Simulation summary

compound & symmetry & functional & K0 [GPa] \\
\hline
Rb3IrH6 & Fm-3m & r²SCAN & 27 \\
rhombohedral Ra2NCl & R-3m, rhombohedral & r2SCAN+rVV10 & 42 \\
trigonal Ba4Ta2O9 & P-3c1, trigonal & r²SCAN & 84 \\
orthorhombic Sc2TiO5 & Cmc2_1, orthorhombic & r²SCAN & 173 \\
Sc6Ni5Ru & Cmmm & r²SCAN & 122 \\
hexagonal La6PdGa2 & P-62m, hexagonal & r²SCAN & 49 \\
rhombohedral Zr3Co8Pt & R3m, rhombohedral & r²SCAN & 176 \\
orthorhombic SrScO(BO3) & Pnma, orthorhombic & r²SCAN & 121 \\
Y2Cu3Zn2 & C2/m & r²SCAN & 84 \\
monoclinic Sr4Sn5Si2 & P2/m, monoclinic & r²SCAN & 40 \\
rhombohedral MgCu4Si2 & R-3m, rhombohedral & r²SCAN & 103 \\
orthorhombic La6Zn5Ge & Cmmm, orthorhombic & r²SCAN & 52 \\